Formula  Space group  Case  Functional  Remark  Result
In<sub>2</sub>YAl<sub>3</sub>N<sub>6</sub>  #8  -  GGA-PBEsol  -  hole effective mass (harmonic mean over directions) 1.354 m_0
GeBi3SbTe7  P3m1  -  GGA-PBEsol  -  hole effective mass (harmonic mean over directions) 0.094 m_0
beta-NaS  P63/mmc  -  GGA-PBE  -  hole effective mass (harmonic mean over directions) 0.992 m_0
In<sub>2</sub>AlB<sub>3</sub>N<sub>6</sub>  #174  -  r2SCAN+rVV10  doubtful  hole effective mass (harmonic mean over directions) 2.273 m_0
CdZn<sub>4</sub>S<sub>3</sub>Se<sub>2</sub>  #160  -  r²SCAN  -  hole effective mass (harmonic mean over directions) 0.416 m_0
SnSi<sub>7</sub>C<sub>8</sub>  #160  shear strain of +2.4% between the [0001] and [1-100] directions  GGA-PBEsol  -  hole effective mass (harmonic mean over directions) 0.612 m_0; energy relative to the unstrained structure 2.718 meV/atom; shear stress component 3.291 GPa
Mg<sub>3</sub>ZnCd<sub>2</sub>S<sub>3</sub>Se<sub>3</sub>  #8  +3% [010] uniaxial strain, lateral dimensions fixed  r²SCAN  -  hole effective mass (harmonic mean over directions) 0.518 m_0; energy relative to the unstrained structure 5.770 meV/atom; longitudinal stress in uniaxial tension (+) or compression (−) 2.600 GPa
Ga<sub>3</sub>Al<sub>3</sub>As<sub>5</sub>Sb  #8  +1% equibiaxial strain in (001)  GGA-PBE  -  hole effective mass (harmonic mean over directions) 0.105 m_0; energy relative to the unstrained structure 2.073 meV/atom; mean in-plane stress σ<sub>∥</sub> (positive = tensile) 1.347 GPa
tetragonal PTO  #99  4 GPa  r²SCAN  -  hole effective mass (harmonic mean over directions) 0.482 m_0
Zn<sub>4</sub>GeSi<sub>3</sub>As<sub>8</sub>  #81  -  GGA-PBE  -  hole effective mass (harmonic mean over directions) 0.097 m_0
MgZn<sub>3</sub>S<sub>4</sub>  #25  -  GGA-PBE  -  hole effective mass (harmonic mean over directions) 0.437 m_0
calcite lutetium borate  #167  -  GGA-PBEsol  -  hole effective mass (harmonic mean over directions) 1.258 m_0
K2Na3Br5  I4/mmm  -  GGA-PBEsol  doubtful  hole effective mass (harmonic mean over directions) 1.549 m_0
InGa<sub>3</sub>P<sub>3</sub>As  #8  -2% equibiaxial strain in (001)  DFT-LDA  -  hole effective mass (harmonic mean over directions) 0.142 m_0
SiO2  P6222  +0.75% biaxial strain in the (10-10) plane  SCAN  doubtful  hole effective mass (harmonic mean over directions) 2.788 m_0
cubic perovskite GeTiO<sub>3</sub>  -  -  SCAN  doubtful  hole effective mass (harmonic mean over directions) 1.450 m_0